Calculated properties

1. ZrRh26 in Fm-3m: LAK density of states within about 0.4 eV of the Fermi level 1.261 states/eV per atom
2. Th3P4-type Pa<sub>3</sub>As<sub>4</sub>: rMS-RPBEl density of states within about 0.4 eV of the Fermi level 1.558 states/eV per atom
3. Ti<sub>5</sub>Cu<sub>3</sub> in P4/mmm, neutral titanium vacancy (VTi) (site 3 of 3), supercell of 32 atoms, under copper-rich conditions: MS-B86bl (remark: doubtful: it includes the strain energy of another functional's geometry) formation energy 2.97 eV
4. WRh in Pmma: PET-MAD-S 1.6 (machine-learned potential) volume 14.6 Å³/atom
5. Mg<sub>2</sub>Pd<sub>4</sub>In<sub>3</sub> in P-3m1, neutral indium vacancy (VIn) (14-fold site), 36 atoms per supercell, pure elements as reference: hybrid DFT (HSE06) (remark: doubtful: it includes the strain energy of another functional's geometry) formation energy 0.73 eV
6. W2MoVS8 in Imm2, As substituting for S (site 3 of 4), 1 in 16: r²SCAN+D3(BJ) lattice constant a 3.182 Å, lattice constant b 24.16 Å, lattice constant c 5.520 Å, mean distance from the doped site to its 3 nearest neighbours 2.532 Å, change in volume per atom 0.166 %
7. Hg<sub>2</sub>SeTe in Pmn2<sub>1</sub>, (100) surface plane, t<sub>film</sub> = 13.4 Å: DFT (r2SCAN) mean distance to the nearest neighbour 2.665 Å, distance between the film's outermost nuclei 12.04 Å, shortest distance between two atoms 2.601 Å
8. BiInCs2I6 in R-3, #148, Pb_Bi, 1 of 4 replaced: DFT (r2SCAN) lattice constant a 8.883 Å, lattice constant c 21.47 Å, mean distance from the doped site to its 6 nearest neighbours 3.149 Å, change in volume per atom -1.866 %
9. CaAg<sub>2</sub>Zn<sub>2</sub> in I4/mmm: PET-MAD-S 1.6 (machine-learned potential) formation energy -0.20 eV/atom
10. beta-OsP<sub>4</sub>, (001) surface plane, t<sub>film</sub> = 11.7 Å: DFT (r2SCAN) ionization energy 5.20 eV
11. MnFe5Co6 in C2/m, Pt substituting for Co (next to 6 Fe and 2 Mn), 1 in 12: DFT-PBEsol density of states within about 0.4 eV of the Fermi level 0.809 states/eV per atom, spin polarisation near the Fermi level -52.77 %, net spin moment of the cell 53.39 μB, largest spin moment on one atom 3.072 μB
12. Ca<sub>2</sub>La<sub>3</sub>Sn<sub>3</sub> in P6<sub>3</sub>/mcm, neutral interstitial hydrogen atom (H<sub>i</sub>), 32 atoms per supercell, pure elements as reference: optPBE-vdW (remark: doubtful: it includes the strain energy of another functional's geometry) formation energy -0.98 eV